According to DFT (r2SCAN), CsK2ScP2O8 (P-3m1) (+2.4% [11-20] uniaxial strain, lateral dimensions fixed) has a strain energy per atom of 4.254 meV per atom and a stress along the uniaxial loading direction (positive for tension) of 3.759 GPa.

According to hybrid DFT (HSE06), face-centered cubic gold (-1.5% (111) biaxial strain) (remark: doubtful) has a strain energy per atom of 5.173 meV per atom.

According to DFT (r2SCAN), Cd3Zn2Se2Te3 (R3m) (-0.75% (0001) biaxial strain) has a strain energy per atom of 0.927 meV per atom and an average in-plane normal stress (+ tensile, − compressive) of -0.670 GPa.

According to vdW-DF, InGaSe2 (P3m1) (shear strain of +3% between the [11-20] and [0001] directions) has a strain energy per atom of 0.412 meV per atom and a shear stress τ of 0.138 GPa.

At the Stillinger-Weber (force field) level, CdHg2ZnTe4 (P-4m2) (+1% (110) biaxial strain) shows a strain energy per atom of 1.095 meV per atom and an average in-plane normal stress (+ tensile, − compressive) of 0.541 GPa.

At the DFT-PBEsol level, zinc blende indium phosphide (F-43m) (ε_biax = +2% in the (110) plane, all other strains zero) shows a strain energy per atom of 9.534 meV per atom and an average in-plane normal stress (+ tensile, − compressive) of 2.902 GPa.

According to SG4, β-silicon nitride (+2% uniaxial deformation along [0001]) has a strain energy per atom of 6.144 meV per atom and a stress along the uniaxial loading direction (positive for tension) of 9.375 GPa.

According to MACE-MPA-0 (machine-learned potential), SrCaCdAsSb (Cmc21) (-1% uniaxial strain along [100]) has a strain energy per atom of 0.571 meV per atom and a stress along the uniaxial loading direction (positive for tension) of -0.621 GPa.

At the PET-OMat-S (machine-learned potential) level, Zn4SSeTe2 (Cm) (-1.5% uniaxial deformation along [010]) shows a strain energy per atom of 1.182 meV per atom and a stress along the uniaxial loading direction (positive for tension) of -0.981 GPa.

According to r2SCAN+D3(BJ), SiSSe (C2/m) (ε_biax = -4.5% in the (001) plane, all other strains zero) has a strain energy per atom of 27.35 meV per atom and an average in-plane normal stress (+ tensile, − compressive) of -4.117 GPa.

According to MACE-MPA-0 (machine-learned potential), MgLa3Y2 (P4/mmm) (+1.5% [110] uniaxial strain, lateral dimensions fixed) has a strain energy per atom of 1.290 meV per atom and a stress along the uniaxial loading direction (positive for tension) of 0.806 GPa.

According to SevenNet-l3i5 (machine-learned potential), PdPtH6 (R-3) (+1.6% (10-10) biaxial strain) has a strain energy per atom of 0.630 meV per atom and an average in-plane normal stress (+ tensile, − compressive) of 0.780 GPa.

At the MS0 level, K4SeSO6 (P3m1) (-3% (0001) biaxial strain) shows a strain energy per atom of 7.516 meV per atom and an average in-plane normal stress (+ tensile, − compressive) of -1.966 GPa.

At the DFT-PBEsol level, MgZnSi2Sb3P (P1) (-0.8% uniaxial deformation along [001]) shows a strain energy per atom of 0.397 meV per atom and a stress along the uniaxial loading direction (positive for tension) of -0.612 GPa.

At the DFT-PBEsol level, orthorhombic LaGaO3 (Pnma) (+4.5% shear strain between [001] and [010]) shows a strain energy per atom of 6.992 meV per atom and a shear stress τ of 4.227 GPa.

According to MACE-MPA-0 (machine-learned potential), Sr2Ca2SbBiO (I4mm) (-1% uniaxial deformation along [001]) has a strain energy per atom of 0.688 meV per atom and a stress along the uniaxial loading direction (positive for tension) of -0.759 GPa.